[HSE06] In6TaVO8 [Pmm2]: cell volume per atom = 19.9 Å³ per atom
[SevenNet-l3i5 (machine-learned potential)] TlPtAsO6 [P312]: cell volume per atom = 12.4 Å³ per atom
[r2SCAN] MgZr2Rh [P4mm]: cell volume per atom = 19.6 Å³ per atom
[PBEsol] Co3Cu5 [Fmmm]: cell volume per atom = 11.0 Å³ per atom
[PET-OMat-S (machine-learned potential)] Ca4AlSn3 [I4/mcm]: cell volume per atom = 28.1 Å³ per atom
[r2SCAN] Zr3Ti2Pt [Cmmm]: cell volume per atom = 19.5 Å³ per atom
[PBEsol] Cd2SiGeO6 [R3]: cell volume per atom = 10.9 Å³ per atom
[MACE-MPA-0 (machine-learned potential)] WV2IrO8 [Imm2] (remark: doubtful: it relaxed to a cell whose proportions differ from the given one's by over 8%): cell volume per atom = 11.2 Å³ per atom
[r2SCAN+D3(BJ)-ATM] InAl2As3 [Pmn2_1]: cell volume per atom = 24.3 Å³ per atom
[LDA] 1T-CrTe2 [P-3m1]: cell volume per atom = 24.2 Å³ per atom
[EAM (force field)] Zr5Ta3Co2Ni2 [Cm]: cell volume per atom = 17.0 Å³ per atom
[r2SCAN] NbPtPd4 [Cmmm]: cell volume per atom = 15.3 Å³ per atom
[PBEsol] In2BiSe3S [C2/m]: cell volume per atom = 28.1 Å³ per atom
[HSE06] Hf3TiNi4Ga2Bi2 [C2]: cell volume per atom = 17.7 Å³ per atom
[EAM (force field)] CuAuAg3 [C2/c]: cell volume per atom = 16.0 Å³ per atom
[r2SCAN+rVV10] Ni5AlS2 [I4/mmm]: cell volume per atom = 13.3 Å³ per atom